Simulation summary

We ran PBEsol on a (110)-oriented Ga2GeS surface (I-42d) (d_slab = 15.8 Å) and found that its E_vac − E_CBM is 4.1 eV. When a (110)-oriented MoGeO4 surface (I4_1md) (d_slab = 4.5 Å) is calculated with HSE06 (remark: doubtful: this k-mesh is coarse for a metal), the E_vac − E_CBM is 4.3 eV. We ran HSE06 on a 2D form of Mo2STe3 (C2/m) (3-layer) (remark: doubtful) and found that its E_vac − E_CBM is 4.2 eV. When the (100) surface of TlInF3 (I4/mmm) (4.3 Å film) is calculated with HSEsol, the E_vac − E_CBM is 2.6 eV. When a 2D form of PdSnSe4 (C2/m) (1-layer slab) is calculated with SCAN+rVV10, the E_vac − E_CBM is 5.2 eV. When a (11-20)-oriented LiYPo2 surface (R-3m) (d_slab = 13.1 Å) is calculated with PBEsol, the E_vac − E_CBM is 3.7 eV. We ran HSE12s on a 2D form of SnGeSSe3 (P2_1/m) (2-layer) and found that its E_vac − E_CBM is 5.5 eV. We ran HISS on a 2D form of Hf2SSe3 (Pmn2_1) (1-layer slab) and found that its E_vac − E_CBM is 4.9 eV. We ran LDA on a (11-20)-oriented InGa4P5 surface (R3m) (d_slab = 5.9 Å) and found that its E_vac − E_CBM is 5.1 eV. When a (11-20)-oriented Sc2In3N5 surface (R3m) (d_slab = 5.2 Å) is calculated with LDA, the E_vac − E_CBM is 4.1 eV. We ran r2SCAN+rVV10 on a 2D form of gamma′-gallium selenide (1-layer slab) and found that its E_vac − E_CBM is 3.7 eV. In experiments on GaSe (phase not stated), the electron affinity is 3.35 eV. When a (001)-oriented PdBiTe surface (P2_13) (d_slab = 6.6 Å) is calculated with PBEsol, the E_vac − E_CBM is 4.4 eV. We ran MS1 on the (11-20) facet of potassium hexahydridosilicate (K2SiH6) (P-3m1) (d_slab = 10.6 Å) and found that its E_vac − E_CBM is 1.9 eV. We ran PBEsol on a (001)-oriented Mg2CuAs2O8 surface (P-1) (d_slab = 12.4 Å) and found that its E_vac − E_CBM is 6.1 eV.